β-N4Si3 (P6_3/m), substitutional iridium impurity at the silicon site, charge -1, spin 1, about Cs symmetry, nucleus: N with 2 Si at 1.66 Å and 1 Ir at 2.03 Å, 2.03 Å from the atom with the most spin, mean of 2 alike; PBEsol on HSE06 geometries (remark: the ground state is unsure); ¹⁴N Fermi contact hyperfine constant 5.32 MHz; dipolar hyperfine coupling T of ¹⁴N (A∥ = A_iso + 2T) 2.22 MHz; ¹⁴N nuclear quadrupole coupling constant -1.77 MHz; Voronoi spin population of the atom 0.158 electrons